Computed values

r²SCAN on HSE06 geometries run on diamond cubic silicon, O-Te pair (O_i–Te_Si), charge +1, spin 1/2, about Cs symmetry, nucleus: Te with 4 Si at 2.58 to 2.68 Å, part of the defect, 2.68 Å from the atom with the most spin (remark: probably depends on the cell's size; the isotropic part lacks core polarization; in a test radical the isotropic part was over 25% off the all-electron value) finished: A_iso(¹²⁵Te) = -2973 MHz, anisotropic ¹²⁵Te hyperfine constant b (A∥ = a + 2b) = 21.3 MHz